First-principles data

Crystal	Symmetry	Case	Method	Remark	Result
PbGe2F6	C2/m	-	PBEsol	without LO-TO splitting	highest phonon wavenumber at q = 0 (without LO–TO splitting) 517 cm⁻¹
Ba2Ti3Se8(110) slab	C2/m, no. 12	19.8 Å film	LDA	-	ionization potential (IP) 4.71 eV
MgAuAg3(110) slab	Cmcm, no. 63	7.9 Å film	PBEsol+D3(BJ)	-	electronic DOS in a window of about ±0.2 eV centered on the Fermi energy 0.311 states/eV per atom
NaLi2Nb3Rh3In3	Imm2, no. 44	-	r²SCAN+SOC	doubtful	m_h* (harmonic average over directions) 0.344 m_e
Sc3Ta2NbC6	-	(010)-oriented film, about 14 Å thick ({11-20} on the underlying hexagonal axes), with Y for the outermost Sc	HISS	-	work function Φ 3.40 eV
BaCaPt3Cu	R3m, no. 160	-	HSE06	-	Debye temperature from elastic constants 226.0 K
Al2AsSb	Fdd2, no. 43	-	DSH	-	calculated bandgap 1.91 eV
La7Bi2SbN2	I4/mmm, no. 139	neutral O interstitial (O_i), 24-atom cell, from the pure elements	HSE06	doubtful: it includes the strain energy of another functional's geometry	defect formation enthalpy ΔH_f -3.93 eV
In6AsSb5	P-1, no. 2	Si at the Sb position (Si_Sb) (site 3 of 3), 1 in 10	SevenNet-l3i5 (machine-learned potential)	-	substitution energy E_sub 0.83 eV
bcc gold	-	substitutional Sc atom (Sc_Au), 1 in 32	HSE06	-	electronic DOS in a window of about ±0.4 eV centered on the Fermi energy 0.227 states/eV per atom
NbRh2Al3(110) slab	P4/mmm, no. 123	6.2 Å film	PBEsol+DMFT	-	max. long-lived d moment (PM state) 0.372 μB; largest instantaneous d-shell magnetic moment 1.790 μB; quasiparticle mass enhancement 1.167
AuCu4Sn	F-43m, no. 216	Si at the Sn position (Si_Sn), 1 in 4	r²SCAN+SOC	-	substitution energy E_sub 0.48 eV
K2LiRhH6	Fm-3m	-	LDA	-	electron effective mass 0.64 m_e
Hf3ZrC2S2	P3m1, no. 156	neutral Hf monovacancy (V_Hf) (site 2 of 3), 32-atom cell	r2SCAN	-	electronic DOS in a window of about ±0.4 eV centered on the Fermi energy 0.221 states/eV per atom
K2Pd3Te4(001) slab	Fmmm, no. 69	13.5 Å film	HISS	-	ionization potential (IP) 4.12 eV
Sn3Si2C	Cm, no. 8	-	PET-OMAD-S (machine-learned potential)	-	incompressibility 65 GPa